Calculated properties

According to WC, CsRbNaAs (P63mc) (remark: doubtful: it includes the strain energy of another functional's geometry) has an energy of mixing from Rb2NaAs and Cs2NaAs in the P63/mmc structure of 5.500 meV/atom.